Simulation summary

Al₃Ag [No. 221] was studied in optB88-vdW, where its K0 equals 71 GPa.

Within PET-OMAD-S+D3(BJ) (machine-learned potential), Ba₂TiSnO₆ [No. 225] is found to have a K0 of 166 GPa.

chalcopyrite CuInSe₂ [No. 122] was studied in r²SCAN+rVV10, where its K0 equals 65 GPa. When CuInSe2 (I-42d) is measured, the bulk modulus is 48 GPa (chalcopyrite).

Cr₂MoB₁₂ [No. 71] was studied in SevenNet-0 (machine-learned potential), where its K0 equals 246 GPa.

Y2Pt2BiSb [R3m] was studied in PET-OMat-S (machine-learned potential), where its K0 equals 94 GPa.

ordered Sc₀.₂₅Ga₀.₂₅Al₀.₅N [No. 25] was studied in PET-OMat-S (machine-learned potential), where its K0 equals 216 GPa.

MnNi₂Pd₃Ge₃ [No. 38] was studied in SevenNet-0 (machine-learned potential), where its K0 equals 115 GPa.

InSn₃ [No. 139] was studied in PET-OMAD-S (machine-learned potential), where its K0 equals 51 GPa.

Within DFT-PBE, In2AlPAs2 [Cm] is found to have a K0 of 58 GPa.

Within PET-MAD-S 1.6 (machine-learned potential), ordered In₀.₆Al₀.₄P₀.₆As₀.₄ [No. 8] is found to have a K0 of 66 GPa.

LaSi₂NbO₈ [No. 119] was studied in DFT-PBEsol, where its K0 equals 183 GPa.

Within EAM (force field), Fe₂CoPd [No. 123] is found to have a K0 of 159 GPa.

LuAl₃O₆ [No. 8] was studied in MACE-MPA-0+D3(BJ) (machine-learned potential), where its K0 equals 166 GPa.

In3Al2As2Sb3 [Imm2] was studied in DFT-PBE, where its K0 equals 46 GPa.

ordered In₀.₂Ga₀.₄Al₀.₄Sb₀.₂As₀.₈ [No. 8] was studied in SevenNet-l3i5 (machine-learned potential), where its K0 equals 56 GPa.

Within GFN1-xTB (tight binding), Ga₃Al₃P₂As₄ [No. 8] is found to have a K0 of 64 GPa.

Within rigid-ion Morse (force field), cubic BaZrO₃ is found to have a K0 of 180 GPa.

Within MACE-MPA-0+D3(BJ) (machine-learned potential), Cd2AsCl [P3m1] (remark: doubtful: it relaxed to a cell whose proportions differ from the given one's by over 8%) is found to have a K0 of 32 GPa.

Within MACE-MPA-0 (machine-learned potential), WCr2Si6 [C222] is found to have a K0 of 228 GPa.

Hf3S5Se [Cm] was studied in PET-OMat-S+D3(BJ) (machine-learned potential), where its K0 equals 38 GPa.

zincblende CuBr was studied in DFT-r2SCAN, where its K0 equals 50 GPa. Experiment gives it a bulk modulus of 39 GPa (zincblende).

Ti₂Mo₂CN [No. 119] was studied in PET-OMAD-S (machine-learned potential), where its K0 equals 186 GPa.

Within DFT-PBEsol, Ag4TiS4 [I-42m] is found to have a K0 of 57 GPa.

SnGeCSi5 [Cm] was studied in MACE-MPA-0 (machine-learned potential) (remark: doubtful: it relaxed to a cell whose proportions differ from the given one's by over 8%), where its K0 equals 60 GPa.